First-principles data

r²SCAN predicts that a C vacancy near the interface of SiO2 on 4H-SiC(11-20) (0.8 Å into the 4H-SiC from interface 2, at a site bonded to 1 O + 3 Si) (remark: one site in one model; a metastable level in HSE06; the defect moves or rebonds away from this site; includes a wider rearrangement of the stack; the same calculation in HSE06 missed its lab check) has a thermodynamic transition level ε(+1/0) relative to the 4H-SiC valence band maximum of 1.71 eV.